Calculated properties

8-formula-unit SrTiO3 perovskite supercell with 4 Ca substituted for Sr, one quasi-random cell, (001) film clamped to the lattice of SrVO3, space group Pm / r2SCAN+rVV10 (remark: not checked against measurements; for one orientation of the dopants) / mean in-plane stress (positive for tension) -3.4 GPa / in-plane biaxial strain (tensile positive) -1.27 %
HNEt2 adsorbed on hydroxylated monoclinic HfO2(-111), with 2.3 terminal OH and 2.3 bridging OH per nm², adsorbed as the whole molecule, 0.76 per square nanometre / r2SCAN+rVV10 / shortest N(adsorbate)-Hf(surface) bond length 2.44 Å / shortest N-H···O hydrogen bond length, from adsorbate H to acceptor O 1.91 Å / largest change in carbon-nitrogen bond length on adsorption 0.037 Å / largest change in carbon-hydrogen bond length on adsorption -0.018 Å / largest change in nitrogen-hydrogen bond length on adsorption 0.015 Å
gaseous CrOBr, name: bromooxochromium / CCSD(T)//ωB97X-D3(BJ) (remark: not checked against measurements) / vertical ionization energy 9.28 eV / vertical electron affinity 1.66 eV / EA_adiab 1.90 eV
trimolybdenum silicide (Mo3Si) in No. 223, freestanding 0.67-nm-thick (100)-oriented thin film, 5-atomic-layer film, mixed Mo–Si termination at each surface / PBEsol on rescaled r2SCAN geometries (remark: this method missed its lab check on elements' work functions) / work function Φ 4.69 eV
free-standing Hf0.5Zr0.5O2 slab (parent phase: polar orthorhombic Pca21, orientation: (001), cation layers: 6), 1×2 slab, polar along c, layer-by-layer Hf/Zr ordering, each 53 Å² cell carrying 2 added OH⁻ on its positive face and as many H⁺ on its negative face / LDA on r2SCAN+rVV10 geometries (remark: not checked against measurements) / specific surface energy (mean of both faces, relative to the crystal and free H2O at 0 K) 1.25 J m-2 / energy with respect to the bulk monoclinic (P21/c) phase and isolated H2O at 0 K 387.6 meV per cation / energy of the parent bulk crystal relative to the bulk monoclinic (P21/c) phase 43.9 meV per cation
reaction Al(CH3CH(CH2)CH3)3* → Al(CH3CH(CH2)CH3)2* + CH3CH(CH2)CH3* on Al-terminated θ-CuAl2(001) precovered with 15.9 Al per nm², 1.83 nm² surface supercell / rev-vdW-DF2 (remark: this method missed its lab check on clean surfaces' barriers; the surface itself rearranges; a bond is so stretched that an adsorbate may be little more than its pieces; an adsorbed state may be short-lived; no saddle was found on the path) / energy barrier of the proposed pathway from the adsorbed reactant 0.02 eV
Pd5HgAs in No. 123, r2SCAN-optimized geometry / PBEsol + Boltzmann transport with a constant mean free path (remark: not checked against measurements) / transverse ordinary magnetoresistance Δρ/ρ0 (three-axis mean, B × mean free path = 100 T·nm) 1.7 % / transverse ordinary magnetoresistance Δρ/ρ0 (three-axis mean, B × mean free path = 1000 T·nm) 43 % / longitudinal orbital MR ratio [ρ(B) − ρ(0)]/ρ(0) at Bℓ = 100 T nm, three-axis mean 0.75 % / longitudinal orbital MR ratio [ρ(B) − ρ(0)]/ρ(0) at Bℓ = 1000 T nm, three-axis mean 18 %
bixbyite In2O3 in Ia-3, Zn on In's site, charge +1, spin 1, on the In site with 6 O at a mean 2.19 Å, about C2 symmetry, nucleus: O with 3 In at 2.16 to 2.27 Å, with the most spin, mean of 2 alike / hybrid DFT (HSE06) (remark: a lower, rearranged state exists) / smallest-magnitude principal value of the ¹⁷O hyperfine tensor 36.8 MHz / intermediate-magnitude principal value of the ¹⁷O hyperfine tensor 37.1 MHz / largest-magnitude principal value of the ¹⁷O hyperfine tensor -144 MHz / core-polarisation term of the isotropic ¹⁷O HFCC 52.2 MHz
Ti(CH3)Cp adsorbed on Si-terminated C54-TiSi2(111) / r2SCAN+rVV10//rev-vdW-DF2 (remark: the same calculation in rev-vdW-DF2 missed its lab check) / energy of formation from Ti(s), CH4(g) and H2(g) 5.16 eV
aqueous reaction with reactants H3PO4 and GeH2(SiH3)2 and products P(O)(OH)2(OGeH2SiH3) and SiH4, 1 M in pure H2O, no dissociation, no explicit solvent waters / r2SCAN-D4/SMD//B3LYP-D4 (remark: checked against only a few measurements) / reaction Gibbs energy ΔrG at 25 °C -8.5 kJ mol⁻¹
splitting of a free InClBr2 molecule into neutral InBr2 and Cl fragments / CCSD(T)//ωB97X-D3(BJ) (remark: not checked against measurements) / bond dissociation energy (BDE) at 0 K 3.64 eV
gas-phase ion-pair formation e⁻ + Cu(acac)(NH3) → Cu(acac)⁻ + NH3⁺ + e⁻, acac: acetylacetonato / B2GP-PLYP-D3(BJ)//ωB97X-D3(BJ) (remark: not checked against measurements) / 0 K thermochemical threshold energy 11.01 eV
carborundum (SiC) in No. 216, tensile loading in the [100] direction, uniaxial stress state / DFT (PBEsol) (remark: not checked against measurements) / engineering strain at the peak of the tensile stress–strain curve 32.5 %
interstitial chlorine in amorphous indium gallium zinc oxide (In:Ga:Zn = 2:3:1), at a site where it rests at charge -1 as a chloride ion, with Cl bonded to In at 2.62 Å, Ga at 2.66 Å, In at 2.69 Å, In at 2.72 Å, Fermi level at the conduction band minimum, against ½Cl2 / DFT (r2SCAN) (remark: a learned potential made the glass; not checked against measurements; one site in one model) / E_f (q = -1) -1.17 eV
Zr-doped 180° (010) domain wall (Zr on the Hf site) in the polar orthorhombic Pca2_1 phase of HfO2, defect of charge 0 at (0, 0, 0) in paraelectric parent coordinates, one per 53 Å² of Pbca-like wall, tetragonal pattern inverted, polar layers unshifted, oxygen traversing the cation plane as the wall advances / PBEsol on r2SCAN+rVV10 geometries (remark: not checked against measurements) / migration barrier for the domain-wall step through the defect, easier direction 0.806 eV / activation energy of the single wall step that crosses the defect, taken in the harder direction 0.812 eV / overall energy barrier for the domain wall to pass the defect, easier direction 0.812 eV / largest overall uphill energy for the domain wall to get past the defect, harder of the two directions 0.813 eV / pristine-wall migration barrier for the same area of wall 0.806 eV
bare WC(0001), ending in W, MoOCl4 adsorbed, 0.88 nm² cell, gas at 10 Pa / transition-state theory on optB88-vdW//r2SCAN+rVV10 (remark: not checked against measurements) / common logarithm of the fraction of sites occupied by the intact molecule at equilibrium at 250 °C, disregarding reactions 0.0